First-principles data

[r2SCAN] monoclinic ZrHfO4 (Pc), tungsten–vacancy defect pair (W_Hf–V_Zr), ferroelectric orthorhombic phase with alternating (001) planes of Hf and Zr, q = -2 (remark: such values missed their lab check, which had only other elements): initial-state Zr 3d binding-energy shift from the perfect crystal (one atom 3.1 Å from the defect's centre) = -0.09 eV
[PBEsol] ThCr2Si2-type Pd2LaAs2, r2SCAN-relaxed structure: ballistic conductance per area (across the (001) plane) = 0.483 ×10¹⁵ S/m², ballistic conductance per area (across the (100) plane) = 0.358 ×10¹⁵ S/m², ballistic conductance per area (across the (110) plane) = 0.370 ×10¹⁵ S/m², ballistic conductance per area (across the (101) plane) = 0.385 ×10¹⁵ S/m², ballistic conductance per area (across the (111) plane) = 0.384 ×10¹⁵ S/m²
[r²SCAN+rVV10] amorphous SiO2 of ordinary density, built by bond switching, one CO2 molecule, at one cell's bottleneck, in a ring of 7 Si and 7 O atoms, centred 2.5 Å from the nearest atom of the undisturbed glass, closest contact O to O 2.49 Å (remark: not checked against measurements; the glass is a bond-switching model): barrier to permeation (highest point of the easiest path through the glass, relative to the free gas) = 0.46 eV, barrier to diffusion (highest point of the easiest path through the glass, relative to the lowest site) = 0.95 eV, zero-point correction to the barrier to permeation = 0.05 eV
[RPBE//rev-vdW-DF2] CH2OH(ads) → CHOH(ads) + H(ads) on NiSi(111) with mixed Ni/Si termination (remark: the barrier may be too low, as DFT didn't follow the whole path): activation barrier from the adsorbed reactant = 1.16 eV
[r2SCAN] Cu substitution for W at the (112)[1-10] symmetric tilt GB in C11b-type WSi2, 0.82 nm² per solute atom (remark: not checked against measurements): segregation energy from a substitutional site in bulk WSi2 (negative if bound) (most stable site) = -0.52 eV
[r²SCAN+rVV10] 6-atom Co cluster on the clean buckled-dimer Si(100)-p(2×2) surface, adsorption only, no surface reaction (remark: this method missed its lab check; an atom lies within the surface; a larger cell may hold a lower, longer shape; rests on an intact structure that is metastable against reacting with the surface; its magnetic state differs between methods; the flat form isn't level): energy of the heaped or upright form less the flat-lying form = -0.21 eV
[r²SCAN on r²SCAN+rVV10 geometries] adsorbate-free Ru(0001), C atom (bonded to H and 2 C, and to 2 Ru of the surface; one of 2 alike) of intact adsorbed RuCp2, areal coverage of 0.99 per square nanometer (remark: partly dissociated, with a bond stretched by over 18%; at best metastable, as a reacted form is lower): Bader charge of C (ground state) = -0.17 e, Bader charge of C (with the core hole, counting its charge) = -1.09 e, adsorbate's gain of Bader electrons with the core hole (which overstates the charge transfer) = 0.89
[PBEsol] rutile TiO2 with 2 Al for Ti and 1 O vacancy in 12 formula units, lowest arrangement found, stress-free, space group Pm, the ideal rutile cell's axes a ≤ b, single domain at 0 K and fixed strain (remark: the same calculation in r2SCAN+rVV10 missed its lab check; seems to include a switch that may be irreversible; the cell is polar, so this may be a frozen ferroelectric's response; undoped rutile TiO2 comes out much too soft): permittivity between fields of ±1 MV/cm (along c) = 283, polarization induced by 1 MV/cm (along c, in the stiffer sense) = 12.98 μC/cm², energy density stored at 1 MV/cm (along c, in the stiffer sense) = 4.88 J/cm³, polarization induced by 1 MV/cm (along c, in the softer sense) = 37.03 μC/cm², energy density stored at 1 MV/cm (along c, in the softer sense) = 5.15 J/cm³
[r2SCAN] amorphous Ga-Zn oxide (Ga:Zn = 1:1), Zn atom (bonded to 4 O; 3.12 Å from the defect) at interstitial H (charge -1; as a hydroxyl; nearest metals Ga at 2.5 Å, Ga at 2.5 Å, Zn at 2.5 Å, Zn at 2.6 Å and Zn at 2.8 Å) (remark: not checked against measurements; a learned potential made the glass; metals trap two of the electrons, and in HSE06 such forms are almost never as stable as charge +1; without the cell's charged background, about 0.2 eV higher per unit of positive charge; with the core hole its sign may differ): initial-state Zn 1s binding-energy shift (relative to its element's mean in the defect-free film) = -0.15 eV, initial-state Zn 1s binding-energy shift (relative to the same atom without the defect) = 0.04 eV
[r²SCAN+rVV10] bare a-InGaZnO4, surface Ga atom (bonded to 4 O, and to C of the adsorbate; 0.9 Å below the adsorbate-free surface's top heavy atom) beside intact adsorbed MgCp2, areal coverage of 0.86 per square nanometer (remark: one small patch, and a learned potential made the glass; partly dissociated, with a bond stretched by over 18%; at best metastable, as a reacted form is lower): shortest bond length Ga-O = 1.88 Å, longest bond length Ga-O = 2.02 Å, bond length Ga-C (to the adsorbate) = 2.28 Å
[B3LYP-D4/C-PCM with no outer waters] [Hg(C3H4N2)(OH)(H2O)]⁺ in aqueous solution, T-shaped, singlet, ligand bound by 1 ring N, protonated at ring N; ligand, in any protonation state: pyrazole: highest harmonic wavenumber = 3841 cm-1
[a collision-limit estimate on ωB97M-V//PBE0-D3(BJ)] gas-phase reaction MoF3(OH)2 → MoF3(OH) + OH (remark: not checked against measurements): log10 of an upper bound on the high-pressure rate constant in s⁻¹ (200 °C) = -17.6, log10 of an upper bound on the high-pressure rate constant in s⁻¹ (300 °C) = -11.2, log10 of an upper bound on the high-pressure rate constant in s⁻¹ (400 °C) = -6.8
[rev-vdW-DF2] MoO2Cl2 on O-precovered Mo(110) (6.2 O/nm²), surface cell area 1.12 nm² (remark: the layer rearranges into a higher form than its reference, and a lower one may exist; an adsorbed state may be short-lived; it may split as it lands): net Bader charge on the adsorbate = -2.06 e, work function change on adsorption = 0.20 eV, highest harmonic wavenumber of the adsorbate = 524 cm-1
[PBEsol on r²SCAN+rVV10 geometries] a shorted capacitor of polar (Pca21) Hf0.5Zr0.5O2 (001) between Rh(110) electrodes, 8 cation planes thick, ordered alloy, fcc Rh strained to fit the film, abrupt single-domain model, polarization counted from cubic fluorite (remark: the same calculation in HSE06 missed its lab check): electron barrier (interface that the polarization points away from) = 2.09 eV, electron barrier (interface that the polarization points toward) = 2.19 eV, hole barrier (interface that the polarization points away from) = 1.95 eV, hole barrier (interface that the polarization points toward) = 1.85 eV
[r2SCAN] alpha-Ga2O3 (R-3c), substitutional tin impurity at the gallium site, net charge +1 e: displacement of Sn from the lattice site = 0.01 Å
[LAK on r²SCAN geometries] amorphous In-Ga-Zn oxide (In:Ga:Zn = 4:1:1), In atom (neighbours O at 2.03, 2.06, 2.11, 2.18 and 2.28 Å; nearest metal Ga at 3.30 Å; 2.76 Å from the defect) at interstitial H (charge +1; as a hydroxyl; nearest metals In at 2.7 Å, Ga at 2.7 Å, In at 2.7 Å, In at 2.8 Å and In at 2.9 Å) (remark: such values missed their lab check, which had only other elements; a learned potential made the glass): quadrupole coupling C_Q of ¹¹⁵In = 206 MHz, field-gradient asymmetry η = 0.68
[r²SCAN+rVV10] a shorted capacitor of wurtzite Al0.67Sc0.33N (0001) between Ti-ended TiN(111) electrodes, 12 cation planes thick, ordered alloy with zigzag chains of the rarer cation, rock-salt TiN strained to fit the film, abrupt single-domain model, at the interface that the polarization points toward (remark: not checked against measurements; the electrode is strained by up to 5.6%): areal density of contacts from the film's Sc to the electrode's Ti = 25.3 per nm², shortest length of contacts from the film's Sc to the electrode's Ti = 2.77 Å, mean length of contacts from the film's Sc to the electrode's Ti = 3.68 Å, areal density of contacts from the film's Al to the electrode's Ti = 21.7 per nm², shortest length of contacts from the film's Al to the electrode's Ti = 2.99 Å, mean length of contacts from the film's Al to the electrode's Ti = 3.01 Å
[HSE06] rutile MgF2 (P42/mnm), interstitial Zn, with the pure elements as reservoirs (remark: a lower state may be missing; the guest may have taken a host atom's site; not checked against measurements): formation energy with Fermi level in mid gap = 2.17 eV, most stable charge with Fermi level in mid gap = 2 e, formation energy with Fermi level at valence band top (charge +2) = -7.30 eV
[RPBE] CuAl2 (I4/mcm), V on Cu's site (remark: it's magnetic in only some functionals): local magnetic moment of the V defect atom along the cell's = 0.00 μB
[a mean-field microkinetic model on rev-vdW-DF2 (worse than guessing on published processes)] thermal ALD of RuSi on Ru/Si-terminated CsCl-type RuSi(110) from Ru(dmbd)(CO)3, then SiH4, doses: 10 Pa for 2 s then 100 Pa for 10 s, with 5 s purges, dmbd: 2,3-dimethylbutadiene (remark: this model missed its lab check; growth from the precursor alone may be false; the model has no sink for the precursor's carbon, so any that stays limits growth; no growth of RuSi, with solid SiC favoured; that may be false, as this functional puts deposition too far uphill): net Ru growth per cycle (100 °C) = 0.00 atoms/nm², net Si growth per cycle (100 °C) = 0.00 atoms/nm², net Ru growth per cycle (200 °C) = 0.00 atoms/nm², net Si growth per cycle (200 °C) = 0.00 atoms/nm²
[HSE06 (relaxed in HSE06)] a-Ga-Zn-O (Ga:Zn = 1:5) containing an H_i defect, mean over samples (remark: a learned potential made the glass; the activation energy is too high, to judge by measurements): long-range migration barrier from the deepest site (charge +1) = 1.29 eV
[r²SCAN-D4//ωB97X-D3(BJ) (ωB97X-V for some structures)] MoOCl3 + BH3 → MoH(BH2O)Cl3 (addition, gas phase) (remark: not checked against measurements): reaction enthalpy at 298 K = -82.7 kJ/mol
[B2GP-PLYP-D3(BJ)//ωB97X-D3(BJ)] the gas-phase ion-pair formation e⁻ + CuH → Cu⁺ + H⁻ + e⁻ (remark: not checked against measurements): thermochemical threshold energy at 0 K = 9.91 eV
[PW6B95-D3(BJ)//ωB97X-D3(BJ)] reactant complex of the gas-phase oxidative addition MoHCp(CO)2 + NH3 → MoH2(NH2)Cp(CO)2, spin singlet (remark: not checked against measurements): enthalpy at 298 K relative to the separated reactants = -119.6 kJ/mol
[r²SCAN+rVV10] Ca and Hf co-doped wurtzite GaN (12.5% and 12.5% of cation sites, respectively), σ = 0, single SQS configuration, Ga36Ca6Hf6N48: effective coordination number of Ga = 3.9, mean bond length of Ga = 1.957 Å, effective coordination number of Hf = 4.0, mean bond length of Hf = 2.050 Å, effective coordination number of Ca = 4.0, mean bond length of Ca = 2.273 Å
[transition-state theory with Eckart tunneling on r²SCAN-D4//ωB97X-D3(BJ)] gas-phase oxidative-addition pathway from Rh(CH2CHCH2)(CO)2 + NH3 to RhH(CH2CHCH2)(NH2)(CO)2 (remark: the same calculation in ωB97M-V missed its lab check on rates; may be far slower at low pressure): log10 of the rate constant in cm³ molecule⁻¹ s⁻¹ (100 °C, high-pressure limit) = -34.2, log10 of the rate constant in cm³ molecule⁻¹ s⁻¹ (200 °C, high-pressure limit) = -29.8, log10 of the rate constant in cm³ molecule⁻¹ s⁻¹ (300 °C, high-pressure limit) = -26.9, log10 of the rate constant in cm³ molecule⁻¹ s⁻¹ (400 °C, high-pressure limit) = -24.8
[r²SCAN ΔSCF] amorphous SiO2 between Ru(0001) electrodes with 1.1 more O per nm², O atom (bonded to 2 Si at 1.66 to 1.67 Å and 1 Ru at 2.44 Å; 2.5 Å into the amorphous SiO2 from the electrode's outer plane) in a stack (remark: atoms' shifts narrowly missed their lab check; one small model of the interface; the shift's zero is unsure by a few tenths of an eV): core-level O 1s binding-energy shift (relative to the mean line 3 to 5.5 Å from the metal in the amorphous SiO2) = -0.09 eV
[PBE0-D4//rev-vdW-DF2] solid Ti(C6H8N)(NMe2)2Cl (C6H8N has SMILES Cc1ccc(C)[n-]1), P21/c phase, molecular solid, 4 formula units in each primitive cell (remark: the same calculation in rev-vdW-DF2 missed its lab check on differences between like compounds): static sublimation energy (no vibrations) = 96.8 kJ/mol, sublimation enthalpy at 298 K (estimated as the static energy minus 2RT) = 91.9 kJ/mol, D4 dispersion part of the static sublimation energy = 93.6 kJ/mol
[r²SCAN+rVV10] fluorinated monoclinic ZrO2(-111) surface at a F coverage of 18.0 nm⁻², ligand transfer F* + SiHCl(CH3)2 → Cl* + SiHF(CH3)2, which hands Cl to a top Zr atom (originally bonded to 5 F and 3 O), 1.33 nm² surface cell (remark: the starting site has a lower form; the surface is metastable, as it has a lower form): Cl-Zr distance at the transition state (a bond that the reaction forms) = 2.67 Å, Si-F distance at the transition state (a bond that the reaction forms) = 2.04 Å, Si-Cl distance at the transition state (a bond that the reaction breaks) = 2.61 Å, F-Zr distance at the transition state (a bond that the reaction breaks) = 2.36 Å, lower bound on the transition state's imaginary frequency = 169 cm-1
[r²SCAN on r²SCAN+rVV10 geometries] fluorosilicate glass (SiOF) with 7% F (modelled as Si36F8O68), one Cl2 molecule, at one cell's bottleneck, in a ring of 12 Si and 12 O atoms, centred 2.47 Å from the nearest atom of the undisturbed glass, closest contact Cl to F 2.77 Å (remark: not checked against measurements; the glass is a bond-switching model): barrier to permeation (highest point of the easiest path through the glass, relative to the free gas) = 0.81 eV, barrier to diffusion (highest point of the easiest path through the glass, relative to the lowest site) = 1.01 eV
[r²SCAN+rVV10 with HSE06 band edges] 2H-MoS2, substitutional boron impurity at the molybdenum site (remark: this method missed its lab check): highest stable charge = 0.00 e, lowest stable charge = -2 e
[r²SCAN+rVV10] amorphous WO3 slab with a surface OH density of 4.1 per nm², modeling the native oxide on tungsten, full inhibitor layer of acetylacetone (enol) (bound by Hacac → C5H7O2* + H*), lateral cell area 1.46 nm², 0.7 molecules per square nanometre (remark: one more molecule would fit; one patch of a glass that a learned potential made; this layer may not form): fraction of the surface covered by the molecules' van der Waals spheres = 0.24, diameter of the widest opening = 8.3 Å, mean height of the molecules' top atoms above the surface = 3.1 Å